| Compound | Symmetry | System | Method | Remark | Result |
|---|---|---|---|---|---|
| orthorhombic BeSiN2 | Pna21 | interstitial phosphorus (P_i) | DFT (r2SCAN) | - | binding energy of one added P atom -9.47 eV; volume that one added P atom takes up 22.5 Å³; change of the cell's net moment with one P atom added 1 μB |
| NbW5 | Cmmm | interstitial phosphorus (P_i) | DFT (r2SCAN) | - | binding energy of one added P atom -4.25 eV; volume that one added P atom takes up 20.5 Å³; change of the cell's net moment with one P atom added 0.00 μB |
| Zr4SiC3 | P63/mmc | interstitial phosphorus (P_i) | DFT (r2SCAN) | with one Si atom pushed out of its site, with the framework broken | binding energy of one added P atom 1.36 eV |
| Ta3W | Immm | interstitial phosphorus (P_i) | DFT (r2SCAN) | sensitive to the k-mesh | binding energy of one added P atom -0.92 eV |